amorphous InGaZnO_x (In/Ga/Zn molar ratio 5/1/3), O atom (bonded to 4 In; 3.35 Å from the defect) at interstitial H (charge -1; as H on metal; nearest metals Zn at 1.7 Å, In at 1.9 Å, In at 2.7 Å, In at 3.3 Å and Ga at 3.3 Å) by HSE06 on r2SCAN geometries (remark: such values missed their lab check; a learned potential made the glass; usually not the lowest form at this charge) => ¹⁷O quadrupolar coupling constant C_Q 2.32 MHz
amorphous GaZnO_x (Ga/Zn = 1/1), O atom (bonded to 2 Ga and 1 Zn; 3.24 Å from the defect) at interstitial H (charge +1; as a hydroxyl; nearest metals Ga at 2.4 Å, Zn at 2.6 Å, Zn at 2.6 Å, Ga at 2.6 Å and Zn at 2.7 Å) by LAK on r2SCAN geometries (remark: such values missed their lab check; a learned potential made the glass) => ¹⁷O quadrupolar coupling constant C_Q 4.98 MHz
amorphous InGaZnO_x (In/Ga/Zn molar ratio 3/2/1), O atom (bonded to 4 In; 3.11 Å from the defect) at interstitial H (charge -1; as H on metal; nearest metals Zn at 1.8 Å, In at 1.9 Å, Ga at 2.6 Å, Ga at 3.0 Å and In at 3.0 Å) by LAK on r2SCAN geometries (remark: such values missed their lab check; a learned potential made the glass; usually not the lowest form at this charge) => ¹⁷O quadrupolar coupling constant C_Q 2.34 MHz
amorphous InGaZnO4 (cooled at 3 K/ps), O atom (bonded to 1 In, 1 Ga and 1 Zn; 2.12 Å from the defect) at an O vacancy (charge +2; the missing O was bonded to 1 Ga and 2 Zn; nearest metals Zn at 2.1 Å, Ga at 2.1 Å, Zn at 2.9 Å, In at 2.9 Å and Ga at 3.1 Å) by DFT (r2SCAN) (remark: such values missed their lab check; a learned potential made the glass; includes a lasting rearrangement of the glass) => ¹⁷O quadrupolar coupling constant C_Q 4.27 MHz, EFG asymmetry parameter η 0.64
amorphous InGaZnO_x (In/Ga/Zn molar ratio 1/3/6), O atom (bonded to 1 In and 3 Zn; 3.11 Å from the defect) at interstitial H (charge -1; as H on metal; nearest metals Zn at 1.7 Å, Zn at 1.7 Å, Ga at 2.9 Å, Zn at 3.1 Å and Ga at 3.4 Å) by LAK on r2SCAN geometries (remark: such values missed their lab check; a learned potential made the glass; usually not the lowest form at this charge; the sign means little, as η is near 1) => ¹⁷O quadrupolar coupling constant C_Q 1.83 MHz
amorphous InGaZnO_x (In/Ga/Zn molar ratio 5/1/6), O atom (bonded to 2 In and 1 Zn at 1.92 to 2.15 Å), defect-free quenched configuration #5 by LAK on r2SCAN geometries (remark: such values missed their lab check; a learned potential made the glass) => ¹⁷O quadrupolar coupling constant C_Q 4.49 MHz
amorphous Ga-Zn oxide (Ga:Zn = 1:2), O atom (bonded to 1 Ga and 3 Zn; 2.60 Å from the defect) at interstitial H (charge -1; as H on metal; nearest metals Zn at 1.6 Å, Zn at 1.7 Å, Zn at 2.0 Å, Zn at 2.7 Å and Zn at 3.4 Å) by LAK on r2SCAN geometries (remark: such values missed their lab check; a learned potential made the glass; usually not the lowest form at this charge) => ¹⁷O quadrupolar coupling constant C_Q -3.73 MHz
amorphous InGaO_x (In/Ga = 1/1), O atom (bonded to 3 In and 1 Ga; to 2 In and 1 Ga without the defect; 3.66 Å from the defect) at an O vacancy holding one H (charge -1; as H on metal; the missing O was bonded to 1 In and 2 Ga; nearest metals Ga at 2.0 Å, Ga at 2.2 Å, In at 2.3 Å, In at 2.8 Å and In at 3.5 Å) by DFT (r2SCAN) (remark: such values missed their lab check; a learned potential made the glass; metals trap two of the electrons, and in HSE06 such forms are almost never as stable as charge +1; includes a lasting rearrangement of the glass) => ¹⁷O quadrupolar coupling constant C_Q 1.47 MHz, EFG asymmetry parameter η 0.34
amorphous In-Ga-Zn oxide (In:Ga:Zn = 1:1:4), O atom (bonded to 2 Ga and 2 Zn; to 2 Ga and 1 Zn without the defect; 3.76 Å from the defect) at interstitial H (charge +1; as a hydroxyl; nearest metals Zn at 2.3 Å, Ga at 2.4 Å, Zn at 2.5 Å, Ga at 2.6 Å and Zn at 3.1 Å) by DFT (r2SCAN) (remark: such values missed their lab check; a learned potential made the glass; includes a lasting rearrangement of the glass) => ¹⁷O quadrupolar coupling constant C_Q 4.34 MHz, EFG asymmetry parameter η 0.65
amorphous InZnO_x (In/Zn = 1/3), O atom (bonded to 3 In and 1 Zn; 2.89 Å from the defect) at an O vacancy with one H 2.5 Å away (charge -1; as H on metal; the missing O was bonded to 1 In and 3 Zn; the metals nearest to the vacant site are Zn at 1.5 Å, Zn at 1.7 Å, In at 2.1 Å, Zn at 2.1 Å and Zn at 3.1 Å) by LAK on r2SCAN geometries (remark: such values missed their lab check; a learned potential made the glass; it may ionize in a larger cell; metals trap two of the electrons, and in HSE06 such forms are almost never as stable as charge +1) => ¹⁷O quadrupolar coupling constant C_Q -2.65 MHz
amorphous InZnO_x (In/Zn = 5/1), O atom (of a hydroxyl; neighbours Zn at 1.91 Å (which has 3 O), Zn at 1.96 Å (4 O); H at 1.000 Å; 1.0 Å from the defect) at interstitial H (charge -1; as a hydroxyl; nearest metals Zn at 2.4 Å, Zn at 2.4 Å, Zn at 2.5 Å, In at 2.5 Å and In at 3.1 Å) by DFT (r2SCAN) (remark: such values missed their lab check; a learned potential made the glass; metals trap two of the electrons, and in HSE06 such forms are almost never as stable as charge +1; includes a lasting rearrangement of the glass) => ¹⁷O quadrupolar coupling constant C_Q 5.14 MHz, EFG asymmetry parameter η 0.72
amorphous In-Zn oxide (In:Zn = 1:2), O atom (bonded to 2 In and 2 Zn; 2.90 Å from the defect) at an O vacancy holding one H (charge -1; as H on metal; the missing O was bonded to 1 In and 3 Zn; nearest metals Zn at 1.9 Å, Zn at 2.1 Å, In at 2.3 Å, Zn at 2.4 Å and Zn at 2.8 Å) by LAK on r2SCAN geometries (remark: such values missed their lab check; a learned potential made the glass; it may ionize in a larger cell; metals trap two of the electrons, and in HSE06 such forms are almost never as stable as charge +1) => ¹⁷O quadrupolar coupling constant C_Q 2.34 MHz
amorphous InGaZnO_x (In/Ga/Zn molar ratio 1/1/2), O atom (bonded to 1 In, 1 Ga and 1 Zn; 1.57 Å from the defect) at interstitial H (charge +1; as a hydroxyl; nearest metals Ga at 2.5 Å, Zn at 2.6 Å, Ga at 2.7 Å, In at 2.7 Å and In at 2.8 Å) by LAK on r2SCAN geometries (remark: such values missed their lab check; a learned potential made the glass; includes a lasting rearrangement of the glass; the sign means little, as η is near 1) => ¹⁷O quadrupolar coupling constant C_Q 2.83 MHz
amorphous GaZnO_x (Ga/Zn = 1/5), O atom (bonded to 5 Zn at 1.96 to 2.37 Å), defect-free quenched configuration #6 by r2SCAN with semicore states (remark: such values missed their lab check; a learned potential made the glass) => ¹⁷O quadrupolar coupling constant C_Q -2.64 MHz
amorphous GaZnO_x (Ga/Zn = 2/1), O atom (bonded to 2 Ga and 1 Zn; 3.18 Å from the defect) at an O vacancy (charge 0; the missing O was bonded to 2 Ga and 1 Zn; nearest metals Ga at 1.5 Å, Ga at 1.7 Å, Zn at 2.6 Å, Zn at 3.2 Å and Ga at 3.6 Å) by HSE06 on r2SCAN geometries (remark: such values missed their lab check; a learned potential made the glass; the sign means little, as η is near 1) => ¹⁷O quadrupolar coupling constant C_Q 5.04 MHz
amorphous In-Ga oxide (In:Ga = 2:1), O atom (bonded to 3 In and 1 Ga; to 3 In without the defect; 3.60 Å from the defect) at an O vacancy holding one H (charge -1; as H on metal; the missing O was bonded to 2 In and 1 Ga; nearest metals Ga at 1.6 Å, In at 1.9 Å, In at 2.4 Å, In at 3.1 Å and Ga at 3.1 Å) by DFT (r2SCAN) (remark: such values missed their lab check; a learned potential made the glass; metals trap two of the electrons, and in HSE06 such forms are almost never as stable as charge +1) => ¹⁷O quadrupolar coupling constant C_Q 2.30 MHz, EFG asymmetry parameter η 0.69